Formula & Space group & observed & Method & Formation energy from the elements [eV per atom] \\
\hline
K$_{2}$ZrSe$_{2}$S & C2/c & - & r2SCAN+rVV10 & -1.60 \\
Rb$_{5}$KCl$_{6}$ & C2/m & - & r2SCAN+rVV10 & -2.28 \\
Rb₄Nd₃ErO₈ & R3̄m, #166 & - & r2SCAN meta-GGA & -2.83 \\
SnBr$_{4}$ & P2$_{1}$/c & formation enthalpy = -90.2 kcal/mol (298 K) & r2SCAN+rVV10 & -0.74 \\
Ti₃ZnB₄ & Pmmm, #47 & - & r2SCAN meta-GGA & -0.89 \\
SrNi$_{2}$S$_{4}$ & P2$_{1}$/m & - & r2SCAN meta-GGA & -0.95 \\
SrCu$_{2}$GeS$_{4}$ & C2 & - & r2SCAN meta-GGA & -0.91 \\
Cs$_{4}$LaCe$_{3}$S$_{8}$ & R-3m & - & r2SCAN+rVV10 & -2.15 \\
Ce$_{4}$Pu$_{3}$O$_{12}$ & P-1 & - & r2SCAN+U & -3.75 \\
YCo6Zn6 & Immm & - & r2SCAN meta-GGA & -0.15 \\
CsTbCdCl$_{6}$ & P312 & - & r2SCAN+rVV10 & -2.21 \\
elpasolite Cs$_{2}$KEuF$_{6}$ & - & - & r2SCAN meta-GGA & -3.38 \\
W$_{2}$MnFe$_{3}$ & P6$_{3}$/mmc & - & r2SCAN meta-GGA & 0.14 \\
LiNiPO4 & Pnma & - & r2SCAN+U & -2.26 \\
(NH$_{4}$)(N$_{3}$) & Pmna & formation enthalpy = 115.5 kJ/mol (solid, 298 K) & r2SCAN+rVV10 & -0.08 \\
Gd2W3O12 & C2/c & formation enthalpy = -4607 kJ/mol (298 K) & r2SCAN meta-GGA & -2.84 \\
SrFeGa$_{3}$ & Pm-3m & - & r2SCAN meta-GGA & -0.28 \\
V$_{2}$Pd$_{8}$Cu & Immm & - & r2SCAN meta-GGA & -0.16 \\
VFeRu$_{3}$ & P-1 & - & r2SCAN meta-GGA & -0.04 \\
BaBS$_{3}$ & P1 & - & r2SCAN+rVV10 & -1.28 \\
GdTlPo2 & R-3m & - & r2SCAN+rVV10 & -0.97 \\
Nd$_{3}$SbO$_{7}$ & Cmcm & - & r2SCAN meta-GGA & -3.10 \\
TiCuZn11 & C2/m & - & r2SCAN meta-GGA & -0.09 \\
Ca$_{4}$Ta$_{2}$O$_{9}$ & P6$_{3}$/m & - & r2SCAN meta-GGA & -3.31 \\
HfMn$_{6}$Al$_{6}$ & Imm2 & - & r2SCAN meta-GGA & -0.28 \\
TlAcOBr$_{2}$ & P4/nmm & - & r2SCAN+rVV10 & -2.30 \\
K$_{3}$RhO$_{4}$ & P-1 & - & r2SCAN meta-GGA & -1.29 \\
Y$_{2}$Rh$_{6}$C & Fm-3m & - & r2SCAN meta-GGA & -0.61 \\
Sc2NiP2 & P63/mmc & - & r2SCAN meta-GGA & -1.43 \\
Nb$_{2}$NiSe$_{4}$ & C2/m & - & r2SCAN meta-GGA & -0.82 \\
KLiHgTe2 & I-4m2 & - & r2SCAN+rVV10 & -0.85 \\
Zr$_{6}$Pt$_{16}$Al$_{7}$ & Fm-3m & - & r2SCAN meta-GGA & -1.17 \\